{"formula": "InSbTe3", "sg": "P2_1/m", "xc": "r2SCAN+rVV10", "remark": "doubtful: it includes the strain energy of another functional's geometry", "E_f [eV atom⁻¹]": -0.23}
{"formula": "AgLi2PS4", "sg": "I-42m", "xc": "optPBE-vdW", "theoretical band gap [eV]": 2.04}